the reaction Rh(MeCp)(chd)* + H* → Rh(chd)* + MeCpH* on Rh(111), MeCpH: 1-methylcyclopentadiene, chd: 1,3-cyclohexadiene by rev-vdW-DF2 (remark: the saddle is only one stage's, and another may be higher; DFT didn't follow the whole path; the saddle is mainly another motion than the bond's breaking) => Rh–C distance in the transition state, breaking bond 2.20 Å, C–H distance in the transition state, forming bond 1.13 Å, magnitude of the imaginary frequency at the transition state in the rigid-slab approximation 88 cm⁻¹, net adsorbate charge at the transition state from Bader analysis 0.18 e, zero-point energy contribution to the forward activation barrier 0.07 eV